First-principles data

Q: What does LDA give for C8H8ClNO6 in P-1 (at 6 GPa)?
A: The mean electron mass is 2.04 m_e.

Task: estimate the SevenNet-0 (machine-learned potential) result for Lu3PBi2 in P-3m1 (remark: without LO-TO splitting).
Answer: top optical phonon 270 cm-1

Q: What does PBEsol give for MnCo in #221?
A: The volume is 11.1 Å³/atom.

Q: What does r2SCAN give for Hf$_{2}$Pt$_{6}$B in #225?
A: The energy of formation is -0.80 eV/atom.